First-principles data

formula; space group; system; theory; average volume per atom [Å³/atom]
Cr4BC; No. 97; +1.6% (001) biaxial strain; PBEsol; 9.0